Crystal & System & Functional & Rh-O distance in the transition state (breaking bond) [Å] & Magnitude of the transition state's imaginary frequency (rigid slab) [cm-1] & Net Bader charge on the adsorbate in the transition state [e] & Zero-point correction to the forward barrier [eV] \\
\hline
the reaction Rh(hfac)(CO)2* → Rh(CO)2* + hfac* on Rh(111) & hfac: hexafluoroacetylacetonate & rev-vdW-DF2 & 2.37 & 34 & -1.22 & -0.04 \\